Simulation summary

| compound | system | functional | remark | result |
|---|---|---|---|---|
| amorphous 1:1:2 indium-gallium-zinc oxide | O atom (of a hydroxyl; neighbours Ga at 1.85 Å (which has 4 O), Zn at 2.20 Å (4 O), In at 2.22 Å (5 O); H at 1.015 Å; 1.01 Å from the defect) at interstitial H (charge +1; as a hydroxyl; nearest metals Ga at 2.5 Å, In at 2.7 Å, Zn at 2.7 Å, Zn at 2.7 Å and Zn at 2.9 Å) | r2SCAN meta-GGA | not checked against measurements; a learned potential made the glass; without the cell's charged background, about 0.2 eV higher per unit of positive charge; with the core hole its sign may differ | initial-state O 1s binding energy relative to the average for oxygen in the defect-free film 0.90 eV; initial-state O 1s core-level binding energy shift relative to the same atom in the defect-free structure 1.37 eV |
| a shorted capacitor of polar (Pca21) HfO2 (111) between Ru(0001) electrodes | 6 cation planes thick, hcp Ru strained to fit the film, abrupt single-domain model, polarization counted from cubic fluorite, with 1/2 O added for each outermost cation at its top interface, at the bottom electrode | PBEsol on r2SCAN+rVV10 geometries | the same calculation in r2SCAN+rVV10 missed its lab check; includes any change in the interface's bonding | change in electron Schottky barrier height on polarization reversal (P away from minus toward the electrode) -0.10 eV |
| GaP (F-43m) at a substitutional Zn doping level of 3.9×10²⁰ cm⁻³ (Ga-site dopant fraction x = 1.56%) | periodic neutral impurities, r2SCAN lattice of the undoped host, spin-orbit coupling neglected | TASK on r2SCAN geometries | not checked against measurements | Fermi energy below the valence band edge for jellium doping of the pure host to the same hole density 0.145 eV |
| gaseous Co(SiCl3)(CO) | name: carbonyl(trichlorosilyl)cobalt | CCSD(T)//ωB97X-D3(BJ) | not checked against measurements; spin-contaminated | adiabatic ionization energy (rearranged cation) 7.35 eV; adiabatic EA 2.44 eV; anion vertical detachment energy 2.68 eV |